Sc2GaP (Cmcm) | DFT (r2SCAN) | elastic modulus c11: 115 GPa | elastic modulus c12: 60.8 GPa | elastic modulus c13: 75.9 GPa | elastic modulus c22: 174 GPa | elastic modulus c23: 38.5 GPa | elastic modulus c33: 160 GPa
Ca4PdAg (P4/mcc) | DFT (r2SCAN) | unscreened Drude plasma energy: 3.88 eV | lowest unscreened intraband plasma energy over electric-field directions: 3.52 eV | position of the lowest plasmon resonance: 3.80 eV | width of the transparency window above the plasmon: 0.00 eV | −ε_1/ε_2 at 633 nm: 1.9 | percentage of solar radiation absorbed by an opaque slab: 27 %